Calculations on GaAl₂As₂Sb (I4̄m2, no. 119) with GGA-PBEsol yield a transverse sound velocity vt of the polycrystalline aggregate of 2.851 km/s and a Debye temperature ΘD from the average sound velocity of 323.6 K.

Calculations on NaCa₂TaO₅ (Immm, no. 71) with HSE yield a transverse sound velocity vt of the polycrystalline aggregate of 3.219 km/s and a Debye temperature ΘD from the average sound velocity of 444.7 K.

With MACE-MPA-0 (machine-learned potential), we obtain for TiFe₃CoAu (R3m, no. 160) a transverse sound velocity vt of the polycrystalline aggregate of 2.734 km/s and a Debye temperature ΘD from the average sound velocity of 385.1 K.

Calculations on ordered Ru₃ZnSi₁.₅Ge₀.₅ (I4mm, no. 107) with GGA-PBEsol yield a transverse sound velocity vt of the polycrystalline aggregate of 3.177 km/s and a Debye temperature ΘD from the average sound velocity of 452.6 K.

Calculations on ScCuSe₂ (Pnma, no. 62) with GGA-PBEsol yield a transverse sound velocity vt of the polycrystalline aggregate of 2.502 km/s and a Debye temperature ΘD from the average sound velocity of 306.2 K.

With r²SCAN, we obtain for M'-type LuTaO₄ a transverse sound velocity vt of the polycrystalline aggregate of 2.795 km/s and a Debye temperature ΘD from the average sound velocity of 405.6 K.

With GGA-PBEsol, we obtain for CsRb3Br8 (Cm) a transverse sound velocity vt of the polycrystalline aggregate of 0.973 km/s and a Debye temperature ΘD from the average sound velocity of 94.53 K.

With MACE-MPA-0 (machine-learned potential), we obtain for Cd4Al2PNO4 (Cm) a transverse sound velocity vt of the polycrystalline aggregate of 2.288 km/s and a Debye temperature ΘD from the average sound velocity of 306.9 K.

With PET-OMAD-S (machine-learned potential), we obtain for Sc5GaN6 (Cm) a transverse sound velocity vt of the polycrystalline aggregate of 3.515 km/s and a Debye temperature ΘD from the average sound velocity of 492.0 K.

With GGA-PBEsol, we obtain for Ge2SSe3 (C2) a transverse sound velocity vt of the polycrystalline aggregate of 1.641 km/s and a Debye temperature ΘD from the average sound velocity of 182.7 K.

Calculations on Ta₅V₃W₂Ru₂ (I4mm, no. 107) with PET-OMat-S (machine-learned potential) yield a transverse sound velocity vt of the polycrystalline aggregate of 2.404 km/s and a Debye temperature ΘD from the average sound velocity of 319.2 K.

Calculations on Ta₂Nb₃W (Cmmm, no. 65) with PET-OMAD-S (machine-learned potential) yield a transverse sound velocity vt of the polycrystalline aggregate of 1.471 km/s and a Debye temperature ΘD from the average sound velocity of 192.5 K.